Simulation summary

Compound & System & Method & Remark & Barrier height from the adsorbed reactant to the transition state [eV] & Activation energy of the reverse reaction from the separately adsorbed products [eV] & ΔE$_{TS}$ relative to the clean surface (gas-phase reference for both) [eV] \\
\hline
dissociation of adsorbed MoCl into adsorbed Mo and Cl on Mo(110) with 23.2 preadsorbed B atoms per nm² & slab area 1.12 × 10⁻¹⁴ cm² per cell & optB88-vdW//rev-vdW-DF2 & the same calculation in rev-vdW-DF2 missed its lab check on clean surfaces' barriers & 1.90 & 0.46 & -0.31 \\
loss of one O atom from adsorbed RuO$_{2}$ to the Ru(0001) surface, leaving RuO* and O*, at a nitrogen precoverage of 5.9 atoms per nm² & slab area 1.02 × 10⁻¹⁴ cm² per cell & rev-vdW-DF2 & this method missed its lab check on clean surfaces' barriers & 0.42 & 0.89 & 1.20 \\